Simulation summary

When Mg2Rh2PdSn4 (No. 156) is calculated with r2SCAN, the mass per unit volume is 7.45 g/cm^3, the energy above the convex hull of competing phases is 0 meV atom⁻¹, the cohesive energy per atom is 3.98 eV/atom and the electronic density of states at the Fermi level N(E_F) is 0.45 per eV per atom.
When the Pt overlayer on Ru(0001) at a temperature of 175 °C and a pressure of 1000 Pa is calculated with VASP (RPBE), the minimum site-exchange energy with the second layer is 0.61 eV, the activation energy for O + H is 0.96 eV, the barrier to reaction between OH and H is 0.60 eV and the log10 of the time to clean the surface in seconds is -0.83.
When Ni3Ge alloyed with 5% V occupying Ge sites is calculated with our DFT code (PBE), the slip-plane APB energy is 466 mJ/m², the cross-slip plane antiphase boundary energy is 434 mJ/m² and the relative change in unit-cell parameter caused by the solute is -0.133 %.
When the (0 0 1) face of Zr2Au (No. 139) (another cut) is calculated with r2SCAN+rVV10, the surface energy is 1.86 J m⁻².